r2SCAN's bands fitted to HSE06's (with spin-orbit coupling) gives AgNaSbAs (#33) (temperature: 900, bands: hse06, carriers: electrons, doping: 19) an E_g used (HSE06+SOC) of 0.71 eV.
r2SCAN's bands fitted to HSE06's (with spin-orbit coupling) gives TaAu2CuSe4 (#111) (temperature: 600, bands: hse06, carriers: electrons, doping: 19) an E_g used (HSE06+SOC) of 1.43 eV.
r2SCAN's bands fitted to HSE06's (with spin-orbit coupling) predicts that KCs2Sb (#194) (temperature: 600, bands: hse06, carriers: holes, doping: 19) has an E_g used (HSE06+SOC) of 0.87 eV.
r2SCAN's bands fitted to HSE06's (with spin-orbit coupling) predicts that palladium(II) bromide (PdBr2) (#14) has an E_g used (HSE06+SOC) of 2.26 eV.
r2SCAN's bands fitted to HSE06's (with spin-orbit coupling) predicts that NaAgIn2Se4 (P2/m) has an E_g used (HSE06+SOC) of 0.54 eV.
r2SCAN's bands fitted to HSE06's (with spin-orbit coupling) gives Cu3AsS3 (#161) (temperature: 600, bands: hse06, carriers: electrons, doping: 19) an E_g used (HSE06+SOC) of 1.90 eV.
r2SCAN's bands fitted to HSE06's (with spin-orbit coupling) predicts that AlGaAuCuTe4 (#82) (temperature: 900, bands: hse06, carriers: holes, doping: 19) has an E_g used (HSE06+SOC) of 1.00 eV.
r2SCAN's bands fitted to HSE06's (with spin-orbit coupling) gives ZnCu2GeTeS3 (#8) an E_g used (HSE06+SOC) of 1.20 eV.
r2SCAN's bands fitted to HSE06's (with spin-orbit coupling) gives ruthenium tetraphosphide (RuP4) (#15) (temperature: 600, bands: hse06, carriers: holes, doping: 19) an E_g used (HSE06+SOC) of 1.51 eV.
r2SCAN's bands fitted to HSE06's (with spin-orbit coupling) predicts that ZnSb2 (P21/c) (temperature: 600, bands: hse06, carriers: electrons, doping: 19) has an E_g used (HSE06+SOC) of 0.79 eV.
r2SCAN's bands fitted to HSE06's (with spin-orbit coupling) gives ScSbSe3 (R3m) (temperature: 600, bands: hse06, carriers: electrons, doping: 19) an E_g used (HSE06+SOC) of 0.98 eV.
r2SCAN's bands fitted to HSE06's (with spin-orbit coupling) gives CuCsO2 (#63) (temperature: 600, bands: hse06, carriers: holes, doping: 19) an E_g used (HSE06+SOC) of 2.98 eV.
r2SCAN's bands fitted to HSE06's (with spin-orbit coupling) gives InGeAsSe (#160) (temperature: 300, bands: hse06, carriers: electrons, doping: 19) an E_g used (HSE06+SOC) of 0.68 eV.
r2SCAN's bands fitted to HSE06's (with spin-orbit coupling) gives SnAgCu2P7 (#4) an E_g used (HSE06+SOC) of 1.17 eV.
r2SCAN's bands fitted to HSE06's (with spin-orbit coupling) gives MgAg2GeTe4 (#82) (temperature: 900, bands: hse06, carriers: electrons, doping: 19) an E_g used (HSE06+SOC) of 0.93 eV.
r2SCAN's bands fitted to HSE06's (with spin-orbit coupling) gives KGeSb (#186) (temperature: 300, bands: hse06, carriers: electrons, doping: 19) an E_g used (HSE06+SOC) of 0.71 eV.
r2SCAN's bands fitted to HSE06's (with spin-orbit coupling) gives ordered AgIn0.5Ga0.5TeSe (#5) (temperature: 900, bands: hse06, carriers: holes, doping: 19) an E_g used (HSE06+SOC) of 0.95 eV.
r2SCAN's bands fitted to HSE06's (with spin-orbit coupling) gives Zn3Cs2Se4 (#72) (temperature: 900, bands: hse06, carriers: electrons, doping: 19) an E_g used (HSE06+SOC) of 3.14 eV.
r2SCAN's bands fitted to HSE06's (with spin-orbit coupling) predicts that ScYTe2Se2 (#2) (temperature: 600, bands: hse06, carriers: electrons, doping: 19) has an E_g used (HSE06+SOC) of 0.91 eV.
r2SCAN's bands fitted to HSE06's (with spin-orbit coupling) gives MgAg2SiTe4 (#121) (temperature: 600, bands: hse06, carriers: electrons, doping: 19) an E_g used (HSE06+SOC) of 1.22 eV.
r2SCAN's bands fitted to HSE06's (with spin-orbit coupling) predicts that Sr3SnI2 (Fddd) has an E_g used (HSE06+SOC) of 0.76 eV.
r2SCAN's bands fitted to HSE06's (with spin-orbit coupling) predicts that Ca4SbBr5 (P2/m) has an E_g used (HSE06+SOC) of 2.05 eV.
r2SCAN's bands fitted to HSE06's (with spin-orbit coupling) gives ordered Cd0.5Zn0.5GeO3 (#146) (temperature: 300, bands: hse06, carriers: electrons, doping: 19) an E_g used (HSE06+SOC) of 3.19 eV.
r2SCAN's bands fitted to HSE06's (with spin-orbit coupling) predicts that ordered SnAs1.5P0.5 (#44) (temperature: 900, bands: hse06, carriers: holes, doping: 19) has an E_g used (HSE06+SOC) of 1.29 eV.
r2SCAN's bands fitted to HSE06's (with spin-orbit coupling) predicts that ordered Mg0.5Zn0.5Sb (#29) (temperature: 600, bands: hse06, carriers: holes, doping: 19) has an E_g used (HSE06+SOC) of 0.63 eV.
r2SCAN's bands fitted to HSE06's (with spin-orbit coupling) predicts that Ag3Sn2Si3P6 (I-43m) (temperature: 600, bands: hse06, carriers: holes, doping: 19) has an E_g used (HSE06+SOC) of 0.46 eV.
r2SCAN's bands fitted to HSE06's (with spin-orbit coupling) gives ordered Mg0.25Hg0.75S (#121) (temperature: 900, bands: hse06, carriers: electrons, doping: 19) an E_g used (HSE06+SOC) of 1.38 eV.
r2SCAN's bands fitted to HSE06's (with spin-orbit coupling) gives ordered NaInSb3.5As0.5 (#11) (temperature: 600, bands: hse06, carriers: electrons, doping: 19) an E_g used (HSE06+SOC) of 0.72 eV.
r2SCAN's bands fitted to HSE06's (with spin-orbit coupling) predicts that ZnGeN2 (I-42d) (temperature: 300, bands: hse06, carriers: holes, doping: 19) has an E_g used (HSE06+SOC) of 3.00 eV.
r2SCAN's bands fitted to HSE06's (with spin-orbit coupling) gives Sn2Zn2CdRb2Sb6 (#121) (temperature: 600, bands: hse06, carriers: holes, doping: 19) an E_g used (HSE06+SOC) of 0.77 eV.
r2SCAN's bands fitted to HSE06's (with spin-orbit coupling) gives Sn4SrTe5 (#79) (temperature: 600, bands: hse06, carriers: holes, doping: 19) an E_g used (HSE06+SOC) of 0.82 eV.
r2SCAN's bands fitted to HSE06's (with spin-orbit coupling) gives SbAsTe3 (C2/m) (temperature: 600, bands: hse06, carriers: electrons, doping: 19) an E_g used (HSE06+SOC) of 0.35 eV.